First-principles data

PBEsol gives NbSb2 (#12) an elastic Debye temperature of 353.4 K.
r²SCAN predicts that TaSiC2 (P3m1) has an elastic Debye temperature of 541.6 K.
PBEsol predicts that InScN2 (R3m) has an elastic Debye temperature of 402.4 K.
PBEsol gives N2OSi2 (#36) an elastic Debye temperature of 830.7 K.
PBEsol predicts that MoCo2Al (P4/mmm) has an elastic Debye temperature of 599.5 K.
As measured, Os (P63/mmc) has a Debye temperature of 500 K (low-temperature value). PBEsol predicts that hexagonal close-packed Os has an elastic Debye temperature of 484.4 K.
When Pt (Fm-3m) is measured, the Debye temperature is 225 K (fcc, 298 K). PBEsol gives fcc Pt an elastic Debye temperature of 240.6 K.
PBEsol predicts that MgTe3Zn2 (#119) has an elastic Debye temperature of 206.4 K.
Measurements on H2Lu (Fm-3m) find a Debye temperature of 361 K. r²SCAN gives fluorite-type H2Lu (#225) an elastic Debye temperature of 410.1 K.
PBE gives B3N2P (I-4m2) an elastic Debye temperature of 1439 K.
PET-OMAD-S (machine-learned potential) predicts that F3IK4 (#221) has an elastic Debye temperature of 230.9 K.
r²SCAN predicts that TiTaN2 (P-6m2) has an elastic Debye temperature of 629.3 K.
r²SCAN predicts that Mo2NbW (#225) has an elastic Debye temperature of 411.2 K.
PBEsol gives SiSn (Imm2) an elastic Debye temperature of 276.1 K.
LAK gives GaYN2 (P-4m2) an elastic Debye temperature of 370.8 K.
r²SCAN predicts that CNbSV (#160) has an elastic Debye temperature of 541.2 K.